DFT results

At the PBE+U level, Eu2Fe4P3As (Amm2) shows a largest spin moment on one atom of 6.710 μB.

At the DFT-PBE level, Y3Sc4InN8 (Pm) (at 1.5 GPa) shows a lattice constant a of 5.763 Å, a lattice constant b of 3.315 Å, a lattice constant c of 10.93 Å, a density of 5.437 g/cm³, a mean distance to the nearest neighbour of 2.284 Å and a shortest distance from Sc to its first shell of neighbours of 2.217 Å.